Calculated properties

PBEsol run on In4B3As7 (space group R3m) finished: V/N = 22 Å³ per atom
PBEsol+DMFT run on NbS2Se4Sn2 (space group P3m1) finished: largest local d moment surviving at long times in the paramagnet = 0.342 μB, max. instantaneous d moment = 1.705 μB, mass enhancement factor = 1.171
PBEsol run on CoFeGaRu (space group F-43m) finished: V/N = 12 Å³ per atom
r²SCAN run on PdSe3SnTe (space group P21), +2% axial strain along [010] at fixed cross-section finished: avg. NN distance rNN = 2.552 Å, shortest Pd nearest-neighbour distance = 2.467 Å, distance from palladium to the furthest atom in its first coordination sphere = 2.833 Å
PET-OMat-S (machine-learned potential) run on Rb3CoH6 (space group Fm-3m) finished: longitudinal sound speed in the polycrystalline material = 3.432 km/s, polycrystalline shear wave velocity = 1.992 km/s, elastic-constant Debye temperature TD = 262.4 K
r²SCAN run on Mn3STe2 (space group Imm2), lattice parameters set to Zn3STe2 values finished: avg. NN distance rNN = 2.450 Å, average of the 4 shortest interatomic distances from the Mn site = 2.551 Å
LDA run on CrIr6Sc (space group P4/mmm) finished: frequency of the lowest Γ-point optical mode (negative values denote imaginary frequencies) = 83.47 cm-1
PBEsol run on Ba2FeTaO6 (space group P4/mmm), on the lattice of Sr2FeTaO6 finished: electronic density of states near the Fermi level (within about 0.2 eV) = 0.260 states/eV per atom, DOS spin polarization near EF = -39.18 %, largest on-site spin moment = 3.068 μB
rev-vdW-DF2 run on HfSe8VZr2 (space group P2/m) finished: formation energy per atom = -1.2 eV atom⁻¹
PBEsol run on Ba2CoAuN (space group P4/mmm), -0.5% biaxial strain in the (001) plane finished: electronic density of states near the Fermi level (within about 0.2 eV) = 0.451 states/eV per atom, E_strain = 0.568 meV per atom, avg. in-plane stress (+ = tension) = -0.727 GPa
PBEsol run on Pd8Sn3 (space group C2/m) finished: crystallographic density Dx = 11.46 g/cm³, avg. NN distance rNN = 2.735 Å, a = 8.531 Å, unit-cell edge length b = 4.041 Å, c = 10.64 Å, conventional unit cell angle β = 107.4 °
HSE06 run on Ga2S3 (space group I41md), +2% uniaxial strain along [001] finished: calculated electronic band gap = 3.6 eV [experimental value: unstrained Ga2S3 (Cc): band gap = 3.4 eV]
r²SCAN run on CsCl-type strontium oxide, at p = 15 GPa finished: calculated electronic band gap = 3.2 eV [experimental value: SrO (rock-salt, Fm-3m) at ambient pressure: band gap = 5.9 eV]
LDA run on SiTiV (space group P4/nmm) (remark: without LO-TO splitting) finished: maximum zone-center phonon frequency (no LO-TO splitting) = 424 cm-1
SCAN run on Se6TaTiZr (space group P3m1) finished: electronic density of states near the Fermi level (within about 0.2 eV) = 0.367 states/eV per atom
MACE-MPA-0 (machine-learned potential) run on Y2Ni3ZnGe4 (space group P-4m2) finished: V/N = 17 Å³ per atom